DFT results

At the TM level, a (010) slab of LiAuP2 [C2/m] (8.0 Å film) shows an E_vac − EF of 4.8 eV. At the r2SCAN+D3(BJ)+SOC level, the (101) surface of Ca3La4 [I4/mmm] (11.1 Å film) (remark: doubtful: it includes the strain energy of another functional's geometry) shows a surface energy per unit area of 0.8 J/m2. According to r2SCAN+SOC, the (10-10) surface of Hf2GaN [P63/mmc] (5.5 Å film) has a density of electronic states g(E) within roughly 0.2 eV on either side of the Fermi level of 0.390 states/eV per atom. According to MVS, a (110) slab of U2PtC2 [I4/mmm] (4.9 Å film) has a magnetic moment of 0.8 μB/atom. At the HSE06 hybrid DFT level, a (100) slab of SrMgZn2F8 [Cmmm] (10.1 Å film) shows a surface energy per unit area of 0.6 J/m2. At the r2SCAN meta-GGA level, a neutral Sc monovacancy (site 1 of 2) in Sc6Ge2PTe3 [C2/m] (36-atom cell) shows an average outward movement of the atoms coordinating the defect site of 0.019 Å and a maximum atomic displacement in the host lattice of 0.112 Å. At the GGA-PBEsol level, LuTlPo2 [R-3m] shows a stiffness matrix element C33 of 56.26 GPa, a stiffness matrix element C44 of 29.90 GPa, a Hill-averaged Poisson ratio of 0.256, a longitudinal wave speed cL in a polycrystal of 2.522 km/s, a polycrystalline transverse sound velocity of 1.444 km/s and a θD^el of 147.2 K. According to GGA-PBEsol, Sr3Ca4 [I4/mmm] has an E_f of 0.0 eV per atom. According to r2SCAN meta-GGA, LaYPt4Ni6 [Immm] has a Hill-averaged Poisson ratio of 0.317, a longitudinal wave speed cL in a polycrystal of 4.652 km/s, a polycrystalline transverse sound velocity of 2.407 km/s and a θD^el of 319.9 K. At the GGA-PBEsol level, Fr3YLu2S6 [C2/m] (remark: doubtful) shows an electron effective mass of 0.42 m0. According to r2SCAN meta-GGA, a neutral Ni-on-In antisite in YNi2In [P63/mmc] (32-atom cell, from the pure elements) has a formation enthalpy of 1.1 eV. At the HSE06 hybrid DFT level, a (101) slab of tetragonal triuranium silicide (4.8 Å film) shows a density of electronic states g(E) within roughly 0.2 eV on either side of the Fermi level of 1.094 states/eV per atom. At the HSE06 hybrid DFT level, a (001)-cut slab of Fe2PdNi6 (about 7 Å thick (on the ordered crystal's own axes), with Pt for the outermost Ni) (remark: doubtful: the cells may be in different spin or electronic states, so their differences needn't come from the stated change) shows an E_vac − EF of 4.5 eV. According to r2SCAN meta-GGA, Pd incorporated on the Ni sublattice in Ir3Ni [P4/mmm] (1 in 8) has an a-axis lattice constant of 2.705 Å, a c-axis lattice parameter of 7.361 Å, a ⟨dNN⟩ (dopant site, 12-fold coordination) of 2.670 Å and a relative change in volume per atom of 1.157 %. At the GGA-PBEsol level, Pd substituting for Cu (6-fold site) in CuFeSb [R-3m] (1 in 8) shows an a-axis lattice constant of 4.077 Å, a c-axis lattice parameter of 19.75 Å, a ⟨dNN⟩ (dopant site, 6-fold coordination) of 2.551 Å and a relative change in volume per atom of 1.467 %. At the WC level, a (100) slab of RuRh3 [I4/mmm] (7.5 Å film) shows a density of electronic states g(E) within roughly 0.2 eV on either side of the Fermi level of 1.797 states/eV per atom.